## InGaZnO4 (amorphous, OH-terminated, rearranged) with Cl substituted for OH at an areal density of 6.9 nm⁻², cell area 1.16 nm²
r2SCAN+rVV10 results
remark: a rebuilt layer, which a real surface needn't reach; from a provisional projection; one patch of a glass that a learned potential made
mean ICOHP of the intact Ga–O back bonds before modification, for surface Ga bonded to 1 Cl of the added atoms: -5.74 eV
avg. ICOHP (Ga–O back bonds, intact), after modification, surface Ga bound to 1 added Cl: -5.81 eV

## (3-aminopropyl)triethoxysilane adsorbed on TiN(111), with a full layer of O in the places of the next N, intact molecule, surface coverage 0.68 nm^-2
r2SCAN+rVV10 results
remark: not checked against measurements; an idealized termination; a bond of the surface opens
adsorption energy E_ads (negative = exothermic): -1.89 eV

## NaCl-type GaN with 16.7% Zn and 16.7% Si substitution on the cation sublattice, unstressed, disorder represented by a single Ga32Zn8Si8N48 quasirandom cell
LDA results
remark: not checked against measurements
lattice parameter a: 4.157 angstrom

## nickel (111) surface with adsorbed NH, A = 0.85 nm²
rev-vdW-DF2 results
remark: not checked against measurements
average formation energy per adsorbate at a coverage of 1.2 nm⁻², relative to gas-phase NH3 and H2: -0.25 eV
average formation energy per adsorbate at a coverage of 4.7 nm⁻², relative to gas-phase NH3 and H2: -0.21 eV
average formation energy per adsorbate at a coverage of 7.1 nm⁻², relative to gas-phase NH3 and H2: -0.02 eV
average formation energy per adsorbate at a coverage of 9.4 nm⁻², relative to gas-phase NH3 and H2: 0.10 eV

## gaseous HfCl4(SMe2)⁺, doublet, cation of: tetrachloro(dimethyl sulfide)hafnium
ωB97X-D3(BJ) results
maximum Hirshfeld atomic spin population for Cl: 0.12
Hirshfeld spin population on the dimethyl sulfide ligand: 0.87

## clean NiSi(010) (Pnma setting, b the shortest axis), surface Ni atom (bonded to H and 4 Si; 0.1 Å above the adsorbate-free surface's top heavy atom; one of 2 alike) beside reacted SiH(NMe2)3 (split into C6H18N3Si (on Si) and H (on Ni)), areal coverage of 0.89 per square nanometer
r2SCAN ΔSCF on r2SCAN+rVV10 geometries results
remark: its lab check passed, but had no case like this; the thin slab distorts; the surface is metastable, as it has a lower form; its calibration, in a metal, may not carry over; other products may be lower
nickel 2p3/2 electron binding energy below the Fermi level after calibration against a single experimental peak: 853.10 eV

## rearranged OH-terminated amorphous Al2O3 after adsorption of 5.4 HCl/nm², removal of one surface atom as H2O(g), cell area 1.11 nm²
r2SCAN+rVV10 results
remark: not checked against measurements; a rebuilt layer, which a real surface needn't reach; an upper bound; one patch of a glass that a learned potential made
E_rem, lowest value among the sites found, any ligands sourced from the surface: 1.05 eV

## monoclinic Al7BN8 (Cm), Mg_B defect, alloy with ordered site occupancies
HSE results
remark: not checked against measurements
full width at half maximum of the emission band at room temperature for electron capture at charge 0: 0.58 eV

## transformation of H2O2 plus SiH(GeH3)2(SiH3) into H2O plus Si(OH)(GeH3)2(SiH3) under aqueous conditions, in pure water, 1 M undissociated molecules, continuum solvation only
ωB97M-V/SMD//B3LYP-D4 results
remark: checked against only a few measurements
G(products) − G(reactants) at 25 °C: -395.1 kJ/mol
ΔrE (electronic): -411.1 kJ/mol

## CO/Ru(10-15) adsorption system
r2SCAN+rVV10//rev-vdW-DF2 results
remark: the same calculation in rev-vdW-DF2 missed its lab check
E_ads (negative if bound): -2.40 eV
formation energy (gas-phase references: CH4, H2O, H2): 0.67 eV

## the gas-phase dissociative ionization e⁻ + MeCpH → MeCp⁺ + H + 2 e⁻, parent molecule: 1-methylcyclopentadiene
PBE0-D3(BJ)//ωB97X-D3(BJ) results
remark: a ground state's spin is unsure
thermochemical threshold at 0 K: 11.16 eV

## O3 adsorbed on amorphous Si3N4 with 4.3 NH2 and 4.3 NH per nm², coverage 0.86 per nm², reacted: split into O2 (unbound) and O (on Si), 1 O-O bond opened
ωB97M-V//r2SCAN+rVV10 results
remark: not checked against measurements; one small patch, and a learned potential made the glass; the surface is metastable, as it has a lower form; other products may be lower
energy change on reactive adsorption of the gas-phase molecule (negative if exothermic): -1.11 eV

## amorphous phase of In-Ga-Zn-O with 10:1:1 cation stoichiometry, O atom (bonded to 3 In; 2.68 Å from the defect) at an O vacancy holding two H (charge 0; as two H on metals; the missing O was bonded to 4 In; nearest metals In at 2.1 Å, In at 2.2 Å, In at 2.3 Å, In at 2.3 Å and In at 3.4 Å)
r²SCAN results
remark: not checked against measurements; a learned potential made the glass; with the core hole its sign may differ
O 1s XPS binding energy shift (initial-state approximation) referenced to the mean of all O sites in the defect-free film: -0.71 eV
initial-state ΔBE(O 1s) vs. the same atom without the defect: 0.01 eV

## a rearranged form of bare monoclinic HfO2(001), after adsorbing 0.9 HF per nm², 1.05 nm² cell
r2SCAN+rVV10 results
remark: from a provisional projection
mean ICOHP per F-Hf bond, added F with 1 Hf neighbors: -6.30 eV
⟨ICOBI⟩(F–Hf), added F, CN_Hf = 1: 0.69

## tetragonal Al2Cu (I4/mcm), Zn diffusion via vacancies, replacing aluminum, with an aluminum-site vacancy as its partner
optB86b-vdW on r2SCAN geometries results
remark: the same calculation in r2SCAN missed its lab check
Q at fixed vacancy concentration: 0.50 eV

## beta-PbLi
r²SCAN results
remark: the lattice has imaginary phonons at 295 K in one or more functionals
lattice parameter a: 3.542 angstrom
experiment: a = 3.529 Å (CsCl (B2) type, powder, X-ray diffraction)

## SiO adsorbed on Al/Sc-terminated Al3Sc(111)
RPBE//rev-vdW-DF2 results
remark: the same calculation in rev-vdW-DF2 missed its lab check on binding energies
harmonic ΔG_ads at 200 °C, 10 Pa: -0.81 eV
harmonic ΔG_ads at 300 °C, 10 Pa: -0.57 eV
harmonic ΔG_ads at 400 °C, 10 Pa: -0.33 eV

## single F-for-O substitution in an amorphous oxide with cation composition In:Ga:Zn = 2:2:1, O site, originally CN = 3 with r(O–Ga) = 1.87, 1.90 Å and r(O–In) = 2.33 Å, EC − EF = 0, w.r.t. ½F2 and ½O2
r²SCAN results
remark: a learned potential made the glass; not checked against measurements; one site in one model
ΔEf (charge +1): -1.05 eV

## substitution step from [Hf(OH)4(H2O)2] + HF to [HfF(OH)3(H2O)2] + H2O in water
ωB97M-V/C-PCM//B3LYP-D4 with no outer waters results
remark: not checked against measurements, and ωB97M-V/SMD's mean absolute error on binding constants is 8.1 log units
log K value for the reaction at 25 °C: 12.4

## 4H-SiC, B_C defect, 4H polytype, carbon k site, 0 charge state, spin-1/2, approximate point group C1
DD-PBE0 on HSE06 geometries results
sum of B atomic spin populations: 0.30 electrons
sum of C atomic spin populations: 0.50 electrons
sum of Si atomic spin populations: 0.20 electrons

## second transition state in the aqueous cleavage of the Si-N bond of Si(NHSiH3)2(NH2)-NH2 (a cluster model of silicon nitride) by acid hydrolysis with H3O⁺, 3 further explicit waters, etchant at 1 mol/L, associative path; at this point: H transfer
ωB97M-V/SMD//B3LYP-D4 results
WBI of the Si–N bond to the leaving group: 0.73
intrinsic atomic orbital partial charge on the central silicon atom: 1.72 e
leaving N atom charge (IAO): -1.00 e

## pristine anatase TiO2(001), etch step F2(g) → F (on 1 O and 2 Ti) + F (on 1 Ti) (F2 breaking its F-F bond), cell area 1.28 nm²
r2SCAN+rVV10 results
remark: not checked against measurements
ΔE_rxn (separated reactants → product): -3.67 eV

## methylated amorphous SiO2 as a model for SiOCH, with 2.8 Si–CH3 nm⁻² and 1.4 OH nm⁻², reaction O-[C4H12NSi]* + Ru(dmpd)2 → O-Ru(dmpd)* + [C4H12NSi]dmpd (Ru(dmpd)2 = bis(2,4-dimethylpentadienyl)ruthenium) at a full inhibitor layer of bis(dimethylamino)dimethylsilane (bound by SiMe2(NMe2)2 + H* → SiC4H12N* + C2H7N; 0.7 per nm²), A = 1.45 nm², P = 10 Pa
transition-state theory on rev-vdW-DF2//r2SCAN+rVV10 results
remark: not checked against measurements; from a constrained structure, not a true saddle; one patch of a glass that a learned potential made; the final products' energy is unknown; the slab may have a lower form; with estimated vibrations
log10 of the net turnover frequency in s⁻¹ at 150 °C, neglecting competing reactions: -50.4
log10 of the net turnover frequency in s⁻¹ at 250 °C, neglecting competing reactions: -40.9
log10 of the net turnover frequency in s⁻¹ at 350 °C, neglecting competing reactions: -34.5

## cubic Cu (Fm-3m), interstitial hydrogen atom paired with a substitutional sulfur atom on the copper site, pair at 2.49 Å in a cell of 108 lattice sites, no bridging host atoms, 5 Cu in the first shell of H
RPBE on rescaled r2SCAN geometries results
remark: not checked against measurements
binding energy (positive for attraction): 0.021 eV